When LuAsOBr in P-3m1 is calculated with DFT-HSE06, the computed direct gap E$_{g}$^dir is 2.14 eV. We ran r²SCAN with spin-orbit coupling on monoclinic Tl$_{3}$ScF$_{6}$ in No. 9 and found that its energy gap from the r2SCAN meta-GGA with spin-orbit interaction is 3.92 eV. When orthorhombic GdPt$_{5}$B$_{2}$ in No. 36 is calculated with DFT-r2SCAN, the ρ$_{calc}$ is 15.98 g/cm³, the decomposition energy (negative if stable) is 25 meV/atom, the E$_{coh}$ is 6.30 eV atom⁻¹ and the DOS at E$_{F}$ is 0.26 per eV per atom. When cubic Th$_{3}$Ni$_{20}$B$_{6}$ in No. 225 is calculated with the learned potential PET-OMATPES, at its own relaxed structure and not DFT's, the mean atomic volume of the MLFF-optimized structure is 11.10 Å^3/atom, the ML-potential energy of formation for structures optimised with the same potential is -0.325 eV atom⁻¹ and the energy relative to competing phases from a machine-learning potential at its own optimized geometries is 65 meV/atom. When tetragonal Mo$_{2}$BrF$_{5}$ in No. 109 is calculated with r²SCAN+U, the ρ$_{calc}$ is 3.34 g/cm³ and the decomposition energy (negative if stable) is 52 meV/atom. We ran r²SCAN+U on SrMoO3 in P21/m and found that its ρ$_{calc}$ is 5.99 g/cm³ and its decomposition energy (negative if stable) is -34 meV/atom. In the lab, SrMoO3 (cubic perovskite, Pm-3m) shows a density of 6.127 g/cm³ (theoretical density). When tetragonal KInSe$_{2}$ in No. 140 is calculated with r²SCAN+rVV10, the heat of formation is -1.11 eV atom⁻¹. When rhombohedral Ti$_{4}$VMn$_{6}$Co in No. 166 is calculated with DFT-r2SCAN, the computed band-gap energy is 0.00 eV. We ran DFT-r2SCAN on cubic Th$_{3}$Sn in No. 221 and found that its mean atomic volume is 30.2 Å^3/atom. We ran r²SCANh on tetragonal LiBi$_{2}$O$_{2}$Br$_{3}$ in No. 139 and found that its net spin moment is 0.00 Bohr magnetons per atom. When cubic Co$_{3}$Al$_{3}$Si$_{4}$ in No. 229 is calculated with DFT-r2SCAN, the ρ$_{calc}$ is 4.73 g/cm³, the decomposition energy (negative if stable) is 37 meV/atom, the E$_{coh}$ is 4.71 eV atom⁻¹ and the DOS at E$_{F}$ is 0.27 per eV per atom. When Li2OsVO6 (lithium osmium vanadium oxide) in R3 is calculated with DFT-r2SCAN, the ρ$_{calc}$ is 6.14 g/cm³, the decomposition energy (negative if stable) is 68 meV/atom and the E$_{coh}$ is 5.27 eV atom⁻¹. When cubic LiTl$_{2}$ScCl$_{6}$ in No. 225 is calculated with r²SCAN+rVV10, the net spin moment is 0.00 Bohr magnetons per atom. When monoclinic Ta$_{3}$WSiTe$_{4}$ in No. 12 is calculated with r²SCAN+rVV10, the ρ$_{calc}$ is 9.03 g/cm³, the decomposition energy (negative if stable) is 8 meV/atom, the E$_{coh}$ is 5.82 eV atom⁻¹ and the DOS at E$_{F}$ is 0.23 per eV per atom. We ran DFT-r2SCAN on rhombohedral Gd$_{2}$CI in No. 166 and found that its heat of formation is -0.89 eV atom⁻¹. We ran DFT-PBE on tetragonal PbIn$_{4}$Te$_{3}$ in No. 140 and found that its heat of formation is -0.24 eV atom⁻¹. When Rb2In4O7 in P-31m is calculated with r²SCAN, averaged at 300 K, the ⟨m$_{h}$*⟩ is 3.40 m_0. We ran DFT-HSE06 on tetragonal RbInS$_{2}$ in No. 140 and found that its computed direct gap E$_{g}$^dir is 3.25 eV. When Li2Ni3F12 in R-3 is calculated with r²SCAN+U (remark: the magnetic order is undecided), the net spin moment is 0.12 Bohr magnetons per atom. When rhombohedral Na$_{9}$Au$_{2}$Sb$_{4}$ in No. 166 is calculated with DFT-r2SCAN, the heat of formation is -0.52 eV atom⁻¹. We ran r²SCAN linear response, mean field on tetragonal KNiBrCl$_{2}$ in No. 123 and found that its mean-field Néel temperature T_N from linear-response theory is 678 K. When BeP2O4F4 in I-42d is calculated with r²SCAN+rVV10, the ρ$_{calc}$ is 1.27 g/cm³, the decomposition energy (negative if stable) is 2 meV/atom and the E$_{coh}$ is 5.09 eV atom⁻¹. When CsFeOSe in Ima2 is calculated with DFT-r2SCAN, the mean atomic volume is 24.7 Å^3/atom. We ran DFT-r2SCAN on ScNi2Be3 in P6/mmm and found that its net spin moment is 0.05 Bohr magnetons per atom.